Calculations on a Ga atom (bonded to 4 O; 2.98 Å from the defect) at two interstitial H from a split H2 (charge 0; as one H on metal and a hydroxyl; the metals nearest to either H are In at 1.9 Å, Zn at 2.4 Å, Zn at 2.4 Å, Zn at 2.5 Å and Zn at 2.5 Å) in amorphous oxide with a metal composition of In:Ga:Zn = 2:1:2 with LAK on r²SCAN geometries (remark: such values missed their lab check; a learned potential made the glass) yield a ⁷¹Ga quadrupole coupling constant (C_Q) of 21.0 MHz.
Calculations on hexafluoroacetylacetone (enol) adsorbed on fluorinated bixbyite Y2O3(111), with 3.1 bridging F per nm² (molecular adsorption, coverage 0.52 nm⁻²) with r²SCAN+rVV10 (remark: not checked against measurements; at best metastable, as a reacted form is lower in r2SCAN+rVV10) yield an adsorption energy (negative if bound) of -2.64 eV.
Calculations on an In vacancy with added H (charge 0; 1.7 Å into the amorphous In3GaZn2O8 from the interface; nearest its centre are H at 0.6 Å, O at 1.4 Å and O at 1.6 Å) in a stack of a-Al₂O₃ on a-In₃GaZn₂O₈ with PBEsol on HSE06 geometries (remark: atoms' shifts narrowly missed their lab check; one small model of the interface) yield a defect-induced initial-state Zn 2p core-level shift for one atom 2.8 Å from the defect center of -0.11 eV, a defect-induced initial-state Zn 2p core-level shift for one atom 2.9 Å from the defect center of 0.03 eV, a defect-induced initial-state Al 2p core-level shift for one atom 3.1 Å from the defect center of 0.10 eV, a defect-induced initial-state In 3d core-level shift for one atom 3.3 Å from the defect center of 0.16 eV, a defect-induced initial-state O 1s core-level shift for one atom 3.3 Å from the defect center of 0.06 eV and a defect-induced initial-state In 3d core-level shift for one atom 3.5 Å from the defect center of -0.03 eV.
With DFT (r2SCAN), we obtain for an O atom (bonded to 3 In; 2.68 Å from the defect) at an O vacancy holding one H (charge +1; as H on metal; the missing O was bonded to 4 In; nearest metals In at 1.9 Å, In at 2.4 Å, In at 2.4 Å, In at 2.8 Å and Zn at 3.5 Å) in amorphous In-Zn oxide (In:Zn = 2:1) (remark: not checked against measurements; a learned potential made the glass; without the cell's charged background, about 0.2 eV higher per unit of positive charge; with the core hole its sign may differ) an initial-state ΔBE(O 1s) vs. the O mean in the defect-free film of 0.00 eV and an initial-state O 1s core-level binding energy shift relative to the same atom in the defect-free structure of 0.28 eV.
Calculations on a Co atom (in C5H5Co; bonded to 5 C, and to 2 O of the surface) of the adsorbed product of the step O-H* + CoCp2 → O-Co(C5H5)* + CpH on HfO₂(1̄11) (monoclinic, hydroxylated, 2.3 terminal OH nm⁻² + 2.3 bridging OH nm⁻²) (at a coverage of 0.76/nm²) with r²SCAN ΔSCF on r²SCAN+rVV10 geometries (remark: its lab check passed, but had no case like this; its calibration, in a metal, may not carry over; the product may have lower forms; less sure, as electrons probably drifted into a level that the hole pulls down; about the mean of a spin-split line; less sure for a transition metal in a compound) yield a Co 2p3/2 core ionization energy (relative to the vacuum level of the surface with no adsorbate, calibrated using one experimental peak) of 784.77 eV.
With r²SCAN+rVV10, we obtain for the reaction Fe* + 2 HCl(g) + N2H4(g) → FeCl2(N2H4)(g) + H2(g) at the added Fe atom (originally bonded to 4 Fe) on Fe(110) with an adatom (1.44 nm² cell) (remark: not checked against measurements) an energy of the overall reaction per atom removed of -1.36 eV.
With DFT-LDA, we obtain for polar orthorhombic (Pca2_1) Hf₀.₅Zr₀.₅O₂, Al on 6.25% of cation sites, Ti on 3.12% of cation sites, compensating O vacancies on 1.56% of O sites (zero external stress, random alloy modelled by one Zr₁₅Hf₁₄Al₂TiO₆₃ SQS) (remark: not checked against measurements; uncertain, as one strain is very soft) a bulk modulus K (VRH) of 220 GPa and a Hill-averaged shear modulus of 97 GPa.
Calculations on the band of the bend of OH bonded to Hf and Si (one mode per cell) at the reacting site after the step B-O-H* + HfCl4 → B-O-HfCl3* + HCl (earlier: BCl3 binds at O-H and loses Cl as HCl, then H2O replaces the grafted group's Cl with OH, releasing HCl (twice)) on OH-terminated α-cristobalite SiO₂(101) with 4.9 single Si-OH groups per nm² (in-plane cell area of 1.6 nm²) with DFT (PBEsol) (remark: such values missed their lab check in r2SCAN+rVV10; the product may have lower forms) yield a harmonic wavenumber of 978 cm^-1.
Calculations on interstitial O in amorphous In-Ga-Zn-O with an In:Ga:Zn atomic ratio of 5:1:6 (charge -2, as an oxide ion, with O bonded to Zn at 1.96 Å, In at 2.04 Å, Zn at 2.07 Å) with DFT (r2SCAN) (remark: a learned potential made the glass) yield a highest harmonic wavenumber of the defect with the host atoms frozen of 506 cm^-1 and an AIM charge q(O) of that atom of -1.25 e.
With rev-vdW-DF2, we obtain for an Os monomer on bare RuAl(110) a dTS(ad–Ru), shortest, lowest-barrier hop of 2.28 angstrom, an adatom height at the transition state of the easiest hop, relative to the clean surface's outermost atom of 1.69 angstrom, an atoms-in-molecules (AIM) charge at the saddle point of the minimum-barrier hop of -0.94 e and an absolute Hirshfeld spin moment of the adatom at the saddle point of the easiest hop of 0.00 μB.
With PBEsol ΔSCF on r²SCAN+rVV10 geometries, we obtain for an O atom (bonded to C; 5.3 Å above the adsorbate-free surface's top heavy atom) of intact adsorbed W(CO)6 on ZrO₂(1̄11) (monoclinic, clean surface) (at a coverage of 0.75/nm²) (remark: its lab check passed, but had no case like this) an O 1s core ionization energy (relative to the vacuum level of the surface with no adsorbate, calibrated using one experimental peak) of 537.74 eV and an O 1s core-level shift with respect to the substrate line of 2.41 eV.
Calculations on the surface reaction MoI₄* + SiI₃* → MoI₃* + SiI₄* on an Si-terminated (101̄1) slab of hexagonal MoSi₂ with harmonic transition-state theory on rev-vdW-DF2 (remark: this method missed its lab check on barriers; the surface itself rearranges) yield a lg(k_rev/s⁻¹) at 300 °C, site-normalised, unit coverages of 7.5.
With rev-vdW-DF2, we obtain for the reaction Ir(MeCp)(cod)* → Ir(cyclo[C(CH2)CHCHCHCH])(cod)* + H* on Ir(211) precovered with 5.5 H per nm² (1.82 nm² cell, cod: 1,5-cyclooctadiene) (remark: the barrier may be far too high, as the path may not begin at the reactant's lowest pose) a breaking C-H bond distance at the TS of 1.53 angstrom, an imaginary frequency of the transition state (magnitude, rigid slab) of 817 cm^-1, a total net Bader charge of the adsorbed species in the TS geometry of -0.19 e and a ΔE_ZPE‡ for the forward reaction of -0.19 eV.
With rev-vdW-DF2, we obtain for a P monomer on bare NiAl(110) (remark: not checked against measurements) an E_ads (vs. isolated atom, negative = bound) of -4.443 eV.
Calculations on a 3-atom W cluster on bare β-Si₃N₄(0001) (lowest-lying isomer found, unreacted with the support) with rev-vdW-DF2 (remark: the same calculation in r2SCAN+rVV10 missed its lab check; the intact adatom is only metastable; the surface is metastable, as it has a lower form) yield an energy gain per atom on clustering of isolated adatoms (positive if clustering is favourable) of 0.24 eV.
With RPBE//rev-vdW-DF2, we obtain for Br transfer to the surface (TaBr₅* → TaBr₄* + Br*) on the Si-terminated TaSi₂(101̄2) slab with a preadsorbed Cl layer of 7.9 atoms nm⁻² (in-plane cell area 1.53 nm²) (remark: the surface itself rearranges; counts from the reactant's rearranged layer; the top may be too high, as its layer is in a higher form than the reactant's; may include a further rebuilding of the surface; the clean surface was searched harder than the layer; it binds differently on the clean surface) a change in transition-state energy from the clean surface, with both energies relative to the gas of 1.73 eV.
With harmonic transition-state theory on RPBE//rev-vdW-DF2, we obtain for RuF₅(a) → RuF₄(a) + F(a) on the Ru(0001) surface with a preadsorbed zinc density of 15.7 atoms/nm² (in-plane cell area 1.02 nm²) (remark: may be too fast, as any rise to the separated fragments isn't counted) a log10 of the probability of reaction per surface impingement from the gas at 300 °C of 0.0.
Calculations on Ge substituting for Si in Si₂N₂O [Cmc2₁] (total magnetic moment 1 μB for q = -1 and 0 μB for q = -2) with hybrid DFT (HSE06) (remark: one charge is never the lowest (negative U); it has rearranged away from the named sites; the same atoms are lower as another defect; one vibration describes it poorly; such values missed their lab check) yield an electron–phonon coupling strength (Huang–Rhys factor) in charge state -1, from the geometry of charge state -2 of 65, an effective phonon energy ħΩ in charge state -1, along the -1/-2 configuration coordinate of 32 meV, an electron–phonon coupling strength (Huang–Rhys factor) in charge state -2, from the geometry of charge state -1 of 71, an effective phonon energy ħΩ in charge state -2, along the -1/-2 configuration coordinate of 25 meV and an emission bandwidth at 0 K for hole capture by a center of charge -2 of 0.50 eV.
Calculations on perovskite SrHfO₃ with 1 Bi_Sr and 1 Na_Sr substitutions in 8 formula units (stress-free P1 cell, most stable ordering found, pseudocubic frame with a ≤ b ≤ c) with DFT (PBEsol) (remark: not checked against measurements; functionals give different space groups; includes local shifts around the defects) yield an average Hf polar off-centering along a of 0.016 angstrom, a mean polar off-centring of hafnium along the b axis of 0.018 angstrom and a mean polar displacement Δ_Hf along c of 0.014 angstrom.
With rev-vdW-DF2, we obtain for the band of the antisymmetric Ir-O stretch of O bonded to C and Ir (mixed with the C-C stretch of CH3 bonded to C; one mode per cell) at the reacting site after the step Si-H* + Ir(acac)3 → Si-Ir(acac)2* + Hacac on Si(100)-(2×1) with the dangling bond of each dimer atom saturated by H (in-plane cell area of 1.2 nm²) (remark: the product may have lower forms) a mean length of the bonds involved in the stretch of 2.012 angstrom.
With PBE0-D3(BJ)/SMD//B3LYP-D4, we obtain for the aqueous cleavage of the Si-N bond of Si(OSi(OH)3)(OH)2-NHSiH3 (a cluster model of nitride with silica on it) by F⁻ with NH4⁺ (3 further explicit waters, etchant at 1 mol/L, its parts already together, associative path) (remark: this method missed its lab check; the change with temperature is unreliable; ωB97M-V's Si-N barriers are far below those from measured etch rates) a log10 of the reaction rate per bond in 1/s from the Eyring equation at 80 °C with the preassociated etchant complex at 1 M of 4.8.
Calculations on a shorted capacitor of polar (Pca21) Hf0.5Zr0.5O2 (001) between Zr(0001) electrodes (8 cation planes thick, ordered alloy, hcp Zr strained to fit the film, abrupt single-domain model, polarization counted from cubic fluorite, polarized from bottom to top, with one O moved from the film's outermost layer into the electrode at the bottom interface, one per 79 Å², neutral cell, planes counted from the interface that the polarization points away from) with r²SCAN+rVV10 (remark: not checked against measurements; the electrode is strained by up to 6.6%; an electrode reconstructed) yield an avg. cation Bader charge, cation plane no. 1 of 2.17 e, an avg. cation Bader charge, cation plane no. 2 of 2.66 e, an avg. cation Bader charge, cation plane no. 3 of 2.67 e, an avg. cation Bader charge, cation plane no. 4 of 2.67 e, an avg. cation Bader charge, cation plane no. 5 of 2.67 e and an avg. cation Bader charge, cation plane no. 6 of 2.67 e.
With DD-PBE0 on HSE06 geometries, we obtain for Mo in an interstitial position in 4H-SiC (4H polytype, charge +2, spin 1, about Cs symmetry, nucleus: Mo with 6 C at 2.13 to 2.30 Å and 6 Si at 2.20 to 2.57 Å, part of the defect and with the most spin) (remark: transition-metal guests' couplings missed their lab check; the ground state is unsure; the orbital term is left out, and may be large) an isotropic ⁹⁵Mo hyperfine coupling a of 48.1 MHz and an anisotropic ⁹⁵Mo hyperfine constant b (A∥ = a + 2b) of -9.60 MHz.
With B2GP-PLYP-D3(BJ)//ωB97X-D3(BJ), we obtain for the gas-phase dissociative ionization e⁻ + Fe(CO)3(thf) → Fe(CO)2(thf)⁺ + CO + 2 e⁻ (thf: tetrahydrofuran) (remark: not checked against measurements; spin-contaminated) an Eth (thermochemical, 0 K) of 7.12 eV.